Computed values

## sapphire (Al₂O₃), P_Al defect, most stable geometry for each charge state
DFT-r2SCAN results
remark: not checked against measurements
relaxation volume (charge +2, Fermi level at the valence band top): -1.6 Å³
relaxation volume (charge +2, Fermi level at the conduction band bottom): 14.3 Å³
slope of the formation energy with tensile biaxial strain in the (001) plane (charge +2, Fermi level at the valence band top): 219 meV/%
slope of the formation energy with tensile strain under uniaxial stress along [100] (charge +2, Fermi level at the valence band top): 77 meV/%